Calculated properties

formula, space group, theory, result
NiPd4Se8, R-3m, r2SCAN, nearest neighbours (Pd–Se) 2.50 Å; nearest neighbours (Ni–Se) 2.52 Å
Sr2AgAu3As4, P-4m2, r2SCAN, field gradient Vzz (Sr) 1.15 ×10²¹ V/m²; field gradient's asymmetry (Sr) 0.07; quadrupole coupling size (Sr) 8.47 MHz; highest NQR line (Sr) 1.41 MHz; field gradient Vzz (Ag) -0.80 ×10²¹ V/m²; field gradient's asymmetry (Ag) 0.00
C4HBr2NO2, "P2_1/c, #14", r2SCAN+rVV10, calculated least direct gap 2.14 eV
KSrP (potassium strontium phosphide), "Pnma, #62", r2SCAN+rVV10 shifted to the HSE06 gap, calculated onset above band gap 0.25 eV; onset of direct absorption at 10 per μm 3.05 eV; direct absorption at 589 nm 0.00 per μm; efficiency of an ideal solar cell 0.5 μm thick by direct absorption 10.5 %